DFT results

An O atom (neighbours Ga at 1.81 Å (which has 4 O), In at 2.13 Å (6 O), In at 2.20 Å (5 O), In at 2.63 Å (5 O); 2.5 Å from the defect) at an O vacancy (charge 0; the missing O was bonded to 2 In and 1 Ga; nearest metals Ga at 1.5 Å, In at 1.8 Å, In at 2.4 Å, Zn at 3.2 Å and Zn at 3.2 Å) in InGaZnO₄ quenched into the amorphous state at 3 K ps⁻¹ was studied in DFT-r2SCAN (remark: not checked against measurements; a learned potential made the glass; with the core hole its sign may differ), where its initial-state O 1s binding-energy shift (relative to its element's mean in the defect-free film) equals 0.29 eV and its initial-state O 1s binding-energy shift (relative to the same atom without the defect) equals 0.39 eV.